DFT results

trigonal YSmGeBr2 (space group P3m1, no. 156) was studied in r2SCAN+rVV10, where its average volume per atom equals 29.5 Å³ per atom. orthorhombic ordered Hf0.125Zr0.875 (space group Immm, no. 71) was studied in r2SCAN, where its average volume per atom equals 23.1 Å³ per atom.